Computed values

At the r2SCAN+rVV10 level, a wurtzite-phase AlN(0001) layer between two copper (001) contacts held at the same potential (ferroelectric: 8 cation layers, single domain, electrodes: FCC Cu strained to the ferroelectric, interfaces: abrupt) (remark: not checked against measurements) shows an electrode ε_2 (lower principal value, matched to film, tensile +) of 2.4 % and a max. principal electrode strain for lattice matching to the film (tensile > 0) of 6.4 %.
According to r2SCAN+rVV10, a shorted capacitor of tetragonal (P4mm) BaTiO3 (001) between Pt(001) electrodes (17 cation planes thick, ending in BaO, at -1% biaxial strain, fcc Pt strained to fit the film, abrupt single-domain model) (remark: not checked against measurements) has an electrode ε_2 (lower principal value, matched to film, tensile +) of -0.2 % and a max. principal electrode strain for lattice matching to the film (tensile > 0) of -0.2 %.
According to r2SCAN+rVV10, a short-circuited Au(001)/BaTiO3(001)/Au(001) capacitor with a tetragonal P4mm film (17 cation planes thick, ending in TiO2, fcc Au strained to fit the film, abrupt single-domain model) (remark: not checked against measurements) has an electrode ε_2 (lower principal value, matched to film, tensile +) of -3.6 % and a max. principal electrode strain for lattice matching to the film (tensile > 0) of -3.6 %.
According to r2SCAN+rVV10, a short-circuited CoAl(110)/HfO2(001)/CoAl(110) capacitor with a ferroelectric Pca2_1 film (single-domain slab with 8 cation planes, CoAl in the CsCl structure strained to fit it, atomically abrupt interfaces, polarization measured from the cubic fluorite structure) (remark: not checked against measurements) has an electrode ε_2 (lower principal value, matched to film, tensile +) of -7.3 % and a max. principal electrode strain for lattice matching to the film (tensile > 0) of -5.6 %.
According to r2SCAN+rVV10, a wurtzite Ga0.67Sc0.33N(0001) capacitor with N-terminated WN(0001) electrodes under short-circuit boundary conditions (8 cation layers thick, ordered alloy with zigzag minority-cation chains, NiAs-type WN strained to match the film, abrupt interfaces, single domain) (remark: not checked against measurements) has an electrode ε_2 (lower principal value, matched to film, tensile +) of 1.3 % and a max. principal electrode strain for lattice matching to the film (tensile > 0) of 1.3 %.
According to r2SCAN+rVV10, a P4mm BaTiO3(001) slab between two SrO-terminated SrRuO3(001) electrodes held at the same potential (ferroelectric thickness 9 cation layers, TiO2 terminal planes, cubic perovskite SrRuO3 contacts strained to match the film, ideally abrupt interfaces, one domain) (remark: not checked against measurements) has an electrode ε_2 (lower principal value, matched to film, tensile +) of 1.2 % and a max. principal electrode strain for lattice matching to the film (tensile > 0) of 1.2 %.
At the r2SCAN+rVV10 level, a shorted FeCAP made of (001)-oriented Pca21 ZrO2 and Mo(110) electrodes (abrupt single-domain model, 8 cation planes across the film, bcc Mo lattice-matched to the film by strain, cubic fluorite as the polarization reference) (remark: not checked against measurements) shows an electrode ε_2 (lower principal value, matched to film, tensile +) of 1.2 % and a max. principal electrode strain for lattice matching to the film (tensile > 0) of 3.0 %.
According to r2SCAN+rVV10, a shorted Hf0.5Zr0.5O2-based FeCAP (Pca21 phase, (001) orientation) with CoSi2(001) electrodes terminated by cobalt (8 cation layers thick, ordered alloy, fluorite-type CoSi2 strained to match the film, abrupt interfaces, single domain, polarization referenced to cubic fluorite) (remark: not checked against measurements) has an electrode ε_2 (lower principal value, matched to film, tensile +) of -5.1 % and a max. principal electrode strain for lattice matching to the film (tensile > 0) of -1.2 %.
At the r2SCAN+rVV10 level, a shorted capacitor of wurtzite Al0.67Sc0.33N (0001) between Ir(110) electrodes (8 cation planes thick, ordered alloy with zigzag chains of the rarer cation, fcc Ir strained to fit the film, abrupt single-domain model) (remark: not checked against measurements) shows an electrode ε_2 (lower principal value, matched to film, tensile +) of -4.4 % and a max. principal electrode strain for lattice matching to the film (tensile > 0) of 3.6 %.
At the r2SCAN+rVV10 level, a capacitor at V = 0 (film: wurtzite Al0.67Sc0.33N (0001), both electrodes: TiN (111) with Ti termination) (8 cation planes thick, ordered alloy with zigzag chains of the rarer cation, at -1% biaxial strain, rock-salt TiN strained to fit the film, abrupt single-domain model) (remark: not checked against measurements) shows an electrode ε_2 (lower principal value, matched to film, tensile +) of -6.5 % and a max. principal electrode strain for lattice matching to the film (tensile > 0) of -6.1 %.
According to r2SCAN+rVV10, (001)-oriented polar orthorhombic Hf0.5Zr0.5O2 (space group Pca2_1) between short-circuited oxygen-terminated RuO2(100) electrodes (8 cation planes thick, ordered alloy, rutile RuO2 strained to fit the film, abrupt single-domain model, polarization counted from cubic fluorite) (remark: not checked against measurements) has an electrode ε_2 (lower principal value, matched to film, tensile +) of -4.0 % and a max. principal electrode strain for lattice matching to the film (tensile > 0) of -1.3 %.
According to r2SCAN+rVV10, a metal-ferroelectric-metal stack of (111)-oriented Pca2_1 Hf0.5Zr0.5O2 and Rh(111) electrodes at zero bias (ferroelectric: ordered alloy, 4 cation layers, single domain, electrodes: FCC Rh strained to the ferroelectric, interfaces: abrupt, polarization reference: cubic fluorite) (remark: not checked against measurements) has an electrode ε_2 (lower principal value, matched to film, tensile +) of 0.5 % and a max. principal electrode strain for lattice matching to the film (tensile > 0) of 3.2 %.
According to r2SCAN+rVV10, a short-circuited RhAl(110)/HfO2(001)/RhAl(110) capacitor with a ferroelectric Pca2_1 film (single-domain slab with 8 cation planes, RhAl in the CsCl structure strained to fit it, atomically abrupt interfaces, polarization measured from the cubic fluorite structure) (remark: not checked against measurements) has an electrode ε_2 (lower principal value, matched to film, tensile +) of 1.3 % and a max. principal electrode strain for lattice matching to the film (tensile > 0) of 3.2 %.
At the r2SCAN+rVV10 level, a wurtzite-phase Al0.86Sc0.14N(0001) layer between two platinum (111) contacts held at the same potential (single-domain ordered-alloy slab with 8 cation planes, minority cations forming zigzag chains, fcc platinum strained to fit the slab, atomically abrupt interfaces) (remark: not checked against measurements) shows an electrode ε_2 (lower principal value, matched to film, tensile +) of 0.3 % and a max. principal electrode strain for lattice matching to the film (tensile > 0) of 0.6 %.
According to r2SCAN+rVV10, a shorted capacitor of tetragonal (P4mm) PbTiO3 (001) between Pt(001) electrodes (17 cation planes thick, ending in PbO, fcc Pt strained to fit the film, single domain) (remark: not checked against measurements) has an electrode ε_2 (lower principal value, matched to film, tensile +) of -1.4 % and a max. principal electrode strain for lattice matching to the film (tensile > 0) of -1.4 %.
At the r2SCAN+rVV10 level, a capacitor at V = 0 (film: wurtzite GaN (0001), both electrodes: TaN (111) with N termination) (single-domain film of 8 cation layers, sharp interfaces, rocksalt TaN electrodes strained to the film lattice) (remark: not checked against measurements) shows an electrode ε_2 (lower principal value, matched to film, tensile +) of 2.5 % and a max. principal electrode strain for lattice matching to the film (tensile > 0) of 2.5 %.
At the r2SCAN+rVV10 level, a CoAl(001)/BaTiO3(001)/CoAl(001) capacitor (P4mm film, Co-terminated electrodes) under short-circuit boundary conditions (film: 17 cation layers, termination: BaO, electrodes: CoAl (CsCl prototype) strained to the film, model: abrupt single-domain) (remark: not checked against measurements) shows an electrode ε_2 (lower principal value, matched to film, tensile +) of -0.5 % and a max. principal electrode strain for lattice matching to the film (tensile > 0) of -0.5 %.
According to r2SCAN+rVV10, a wurtzite-phase Zn0.67Mg0.33O(0001) layer between two iridium (111) contacts held at the same potential (single-domain ordered-alloy slab with 8 cation planes, minority cations forming zigzag chains, fcc iridium strained to fit the slab, atomically abrupt interfaces) (remark: not checked against measurements) has an electrode ε_2 (lower principal value, matched to film, tensile +) of 3.1 % and a max. principal electrode strain for lattice matching to the film (tensile > 0) of 3.1 %.
According to r2SCAN+rVV10, a CoAl(001)/KNbO3(001)/CoAl(001) capacitor (P4mm film, Co-terminated electrodes) under short-circuit boundary conditions (film: 17 cation layers, termination: KO, electrodes: CoAl (CsCl prototype) strained to the film, model: abrupt single-domain) (remark: not checked against measurements) has an electrode ε_2 (lower principal value, matched to film, tensile +) of -0.3 % and a max. principal electrode strain for lattice matching to the film (tensile > 0) of -0.3 %.
At the r2SCAN+rVV10 level, a wurtzite-phase GaN(0001) layer between two rhodium (111) contacts held at the same potential (ferroelectric: 8 cation layers, single domain, electrodes: FCC Rh strained to the ferroelectric, interfaces: abrupt) (remark: not checked against measurements) shows an electrode ε_2 (lower principal value, matched to film, tensile +) of 2.7 % and a max. principal electrode strain for lattice matching to the film (tensile > 0) of 2.7 %.
At the r2SCAN+rVV10 level, a wurtzite AlN(0001) capacitor with Ru(0001) electrodes under short-circuit boundary conditions (10 cation planes thick, hcp Ru strained to fit the film, abrupt single-domain model) (remark: not checked against measurements) shows an electrode ε_2 (lower principal value, matched to film, tensile +) of -0.5 % and a max. principal electrode strain for lattice matching to the film (tensile > 0) of -0.5 %.
At the r2SCAN+rVV10 level, a shorted capacitor of wurtzite AlN (0001) between N-ended VN(111) electrodes (8 cation planes thick, rock-salt VN strained to fit the film, abrupt single-domain model) (remark: not checked against measurements) shows an electrode ε_2 (lower principal value, matched to film, tensile +) of -5.6 % and a max. principal electrode strain for lattice matching to the film (tensile > 0) of -5.6 %.
At the r2SCAN+rVV10 level, a shorted FeCAP made of (001)-oriented Pca21 Hf0.5Zr0.5O2 and Ru(0001) electrodes (film thickness 8 cation planes, ordered cation arrangement, misfit strain taken up by hcp Ru, sharp interfaces, no domain walls, P measured from cubic fluorite) (remark: not checked against measurements) shows an electrode ε_2 (lower principal value, matched to film, tensile +) of -5.9 % and a max. principal electrode strain for lattice matching to the film (tensile > 0) of 2.7 %.
According to r2SCAN+rVV10, a wurtzite-phase GaN(0001) layer between two copper (111) contacts held at the same potential (ferroelectric: 8 cation layers, single domain, electrodes: FCC Cu strained to the ferroelectric, interfaces: abrupt) (remark: not checked against measurements) has an electrode ε_2 (lower principal value, matched to film, tensile +) of -3.7 % and a max. principal electrode strain for lattice matching to the film (tensile > 0) of -3.7 %.